We ran r²SCAN on La6AmO12 (#148) and found that its electron occupation of the 5d subshell per lanthanum atom is 1.1, its mean energy of the filled lanthanum 5d states measured from the valence band edge is -1.97 eV, its electron occupation of the 4f subshell per lanthanum atom is 0.2, its mean energy of the filled lanthanum 4f states measured from the valence band edge is -1.02 eV, its electron occupation of the 6d subshell per americium atom is 1.5 and its mean energy of the filled americium 6d states measured from the valence band edge is -3.05 eV.

When Ti4C3P (#194) is calculated with r²SCAN, the electric field gradient Vzz at P is -3.59 ×10²¹ V/m² and the η of the EFG at P is 0.00.

When SrNi2Ge (#194) is calculated with r²SCAN, the G-modulus is 36.1 GPa, the elastic modulus (E) is 94.2 GPa, the lateral contraction ratio ν is 0.31, the calculated density is 6.06 g/cm³, the bulk modulus B is 76.0 GPa and the universal anisotropy index A^U is 2.8.

We ran r2SCAN+rVV10 shifted to the HSE06 gap on C16H20Cl2N4O4 (#5) and found that its direct absorption onset at α = 1 μm⁻¹ is 4.62 eV, its theoretical energy difference ΔE (absorption onset minus band gap) is 0.10 eV, its direct absorption onset at α = 10 μm⁻¹ is 4.62 eV, its α_dir(589 nm) is 0.00 per μm and its photovoltaic efficiency limit of a 0.5 μm film from direct optical transitions is 0.0 %.

When Ra2CoReO6 (#225) is calculated with r2SCAN+U, the magnitude of the Co spin magnetic moment with spin-orbit coupling is 2.61 μ_B, the magnitude of the Re spin magnetic moment with spin-orbit coupling is 0.39 μ_B and the net spin moment with SOC is 2.04 μB per formula unit.

We ran HSE on C17H15NO4S (P-1) and found that its theoretical E_gap is 3.77 eV.

When BaNiPtIn2 (#129) is calculated with r²SCAN, the average atomic basin volume of barium from Bader analysis is 26.0 Å3, the average atomic basin volume of nickel from Bader analysis is 18.6 Å3, the average atomic basin volume of platinum from Bader analysis is 29.5 Å3 and the average atomic basin volume of indium from Bader analysis is 21.6 Å3.

We ran HSE on Rb3HTe (#221) and found that its theoretical E_gap is 3.56 eV.

We ran HSE06 with spin–orbit coupling on SrMg2Bi2 (#164) and found that its hole effective mass along the heaviest direction is 0.32 mₑ, its hole density-of-states effective mass is 0.38 mₑ and its NV (300 K) is 5.9e+18 cm^-3.

We ran r2SCAN+rVV10 on Tl2TcCl4F2 (#12) and found that its formation energy per atom is -1.58 eV per atom.

When Mg14TiZn (#187) is calculated with r²SCAN, the magnetization M is 0.00 μB/atom.

When PbTe (#194) is calculated with r2SCAN+rVV10 shifted to the HSE06 gap, the static refractive index n(0) is 4.76, the electronic contribution to the dielectric constant is 22.6, the refractive index at 589 nm is 5.95, the birefringence Δn at long wavelengths is 1.573, the Δn at 589 nm is 0.493 and the direct absorption onset at α = 1 μm⁻¹ is 0.86 eV. As measured, PbTe (Fm-3m) has a refractive index of 5.5 (infrared, over 3.5-40 um) and an electronic permittivity of 33 (approximate value).

We ran r2SCAN+rVV10 on NaBiIn2Br6 (#14) and found that its cell volume per atom is 32.2 Å3/atom.

When Rb2BaTa2O7 (#139) is calculated with HSE, the theoretical minimum direct band gap is 3.94 eV, the theoretical band gap in the presence of spin-orbit coupling is 3.58 eV and the theoretical lowest direct bandgap including spin-orbit interaction is 3.87 eV.

When La2MgIr4Sb3 (#115) is calculated with r²SCAN, the minimum Ir–Sb interatomic distance is 2.57 Å, the minimum Mg–Ir interatomic distance is 2.67 Å and the minimum La–Ir interatomic distance is 3.30 Å.

We ran r2SCAN+rVV10 on Zn3PBr2Cl (#6) and found that its energy spacing of the two uppermost valence bands is 0.39 eV.

We ran r²SCAN on LaNiRhSi2 (P4/nmm) and found that its electron occupation of the 4d subshell per rhodium atom is 8.3, its Rh 4d-band center vs. EF (occupied states) is -3.18 eV, its electron occupation of the 3p subshell per silicon atom is 2.8 and its Si 3p-band center vs. EF (occupied states) is -3.45 eV.

When BaCu2Zn2As3 (#63) is calculated with r²SCAN, the cell volume per atom is 19.8 Å3/atom.

When Nb4SnSiC2 (#187) is calculated with r²SCAN, the position of the reflectivity dip is 460 nm and the dip reflectivity R_dip is 46 %.

When ScTaNb2C4 (P2/m) is calculated with r²SCAN, the D(EF) with spin-orbit interaction is 0.29 per eV per atom and the E_coh with spin-orbit coupling is 7.59 eV per atom.

We ran r²SCAN on Ba2Ir3O8 (#12) and found that its Pugh's ratio B/G is 3.52, its longitudinal sound velocity is 4.49 km/s, its transverse speed of sound is 2.04 km/s, its mean sound speed is 2.30 km/s, its θD is 276 K and its minimum lattice thermal conductivity κ_min is 0.78 W m⁻¹ K⁻¹.

We ran r2SCAN+rVV10 on K2CeS3 (#12) and found that its mean energy of the filled sulfur 3p states measured from the valence band edge is -0.89 eV.

We ran r²SCAN on La6Si2ON (#225) and found that its Re εr at 633 nm wavelength is 2.1 and its imaginary part of the relative permittivity at 633 nm is 15.

When Cs2TlBaBr6 (#14) is calculated with r2SCAN+rVV10, the mean energy of the filled barium 5p states measured from the valence band edge is -12.16 eV, the electron occupation of the 4p subshell per bromine atom is 5.6 and the mean energy of the filled bromine 4p states measured from the valence band edge is -1.98 eV.

We ran r²SCAN on Pb2HgNpO8 (Cmmm) and found that its max. atomic-sphere spin moment ms is 1.00 μ_B.

When C16H34N6O4S2 (#2) is calculated with r2SCAN+rVV10, the E_hull is 197 meV/atom, the cohesive energy per atom is 4.23 eV per atom and the calculated density is 1.39 g/cm³.

We ran r²SCAN on Y3IrIn3Si2 (#189) and found that its optical absorption per unit volume of a small spherical particle in water between 400 and 700 nm is 9.7 μm²/μm³ and its optical absorption per unit volume of a small spherical particle in water between 700 and 1350 nm is 3.0 μm²/μm³.

We ran r²SCAN on CaCd3O4 (#221) and found that its average electron effective mass is 0.18 mₑ.

We ran HSE on Sr2NiReO6 (I4/m) and found that its electron effective mass along the lightest direction is 2.2 mₑ, its me* (heaviest direction) is 3.8 mₑ, its n-type DOS effective mass is 2.0 mₑ, its effective density of states in the conduction band at 300 K is 7.1e+19 cm^-3, its effective mass of holes is 1.6 mₑ and its minimum hole effective mass over all directions is 1.3 mₑ.

When Pd5Pt5Au2 (#2) is calculated with r²SCAN, the formation energy per atom is -0.01 eV per atom.

We ran r²SCAN on TlHg2PdF8 (P-1) and found that its theoretical E_gap is 1.22 eV.

We ran HSE on Sr2As2O7 (#12) and found that its theoretical E_gap is 5.54 eV.